Simulation summary

When an Er substitutional on Zr (Er<sub>Zr</sub>) in orthorhombic ZrO<sub>2</sub> in Pca2<sub>1</sub>, orthorhombic is calculated with r2SCAN with HSE06 band edges (remark: this method missed its lab check), the max. stable charge state q is 1 e and the lowest stable charge state q is -1 e. We ran hybrid DFT (HSE06) on a Bi substitutional on C (Bi<sub>C</sub>) in 4H-SiC (Wyckoff 2b site, 4-fold coordinated by Si, mean neighbour distance 1.88 Å) (remark: a charge may not be stable; this method missed its lab check) and found that its max. stable charge state q is 2 e.